1. the reaction Ru(dmbd)(CO)3* → Ru(dmbd)(CO)2* + CO* on Ru(10-15), dmbd: 2,3-dimethylbutadiene: harmonic transition-state theory on RPBE//rev-vdW-DF2 (remark: it probably has a faster way to split) base-10 logarithm of the forward reaction rate constant in s⁻¹ at 200 °C 7.2, base-10 logarithm of the forward reaction rate constant in s⁻¹ at 300 °C 8.3, base-10 logarithm of the forward reaction rate constant in s⁻¹ at 400 °C 9.0, log10 of the reactive sticking coefficient at 300 °C -0.6
2. the reaction Mo((CH3)3CN)(N(CH3)2)* → Mo((CH3)3CN)* + N(CH3)2* on Mo(321): harmonic transition-state theory on RPBE//rev-vdW-DF2 (remark: a ligand is bound by another atom than usual) base-10 logarithm of the forward reaction rate constant in s⁻¹ at 200 °C 3.9, base-10 logarithm of the forward reaction rate constant in s⁻¹ at 300 °C 5.6, base-10 logarithm of the forward reaction rate constant in s⁻¹ at 400 °C 6.8